Calculated properties

In2GaAlAs4 in Pmm2, neutral As-on-In antisite, 32-atom cell
functional: GGA-PBE
calculated gap between filled and empty levels: 0.186 eV

CuGaSe2 in #115
functional: PW91
calculated gap between filled and empty levels: 0.000 eV

Hg2Zn4Se3Te3 in #156, iodine substituting for tellurium (I_Te) (site 2 of 3), 1/9 substitution
functional: GGA-PBE
calculated gap between filled and empty levels: 0.000 eV

InGa2P3 in #186, neutral indium vacancy (V_In), simulation box of 36 atoms
functional: LDA
calculated gap between filled and empty levels: 0.000 eV